At the BEEF-vdW level, neutral interstitial selenium in Y₄AsSe₃ (Cmmm) (32 atoms per supercell, pure elements as reference) (remark: doubtful: it includes the strain energy of another functional's geometry) shows a formation energy E_f of 1.9 eV.
At the DFT-HSE06 level, a neutral silver vacancy (5-fold site) in Ag₃MnP₂O₈ (P-1) (42 atoms per supercell, pure elements as reference) shows a formation energy E_f of 1.2 eV.